Computed values

## 5-atom Ag nanocluster on Mo(110) with O occupying threefold hollows in a (2×1) superstructure at 50% of a monolayer, lowest form found, unreacted with the surface
r2SCAN+rVV10 results
remark: this method missed its lab check; a larger cell may hold a lower, longer shape; rests on an intact structure that is metastable against reacting with the surface
energy to split into supported clusters of 3 and 2 atoms: -0.57 eV

## Mn_5 on fully CH3-terminated Si(111) (one CH3 on each top Si atom), lowest form found, unreacted with the surface
rev-vdW-DF2 results
remark: the same calculation in r2SCAN+rVV10 missed its lab check; may include a change of the surface itself; includes a change of depth between the clusters; rests on an intact structure that is metastable against reacting with the surface; a cluster changed between flat and heaped in this method; the flat form may be barely stable, or a saddle; its magnetic state differs between methods
energy to split into supported clusters of 3 and 2 atoms: 1.44 eV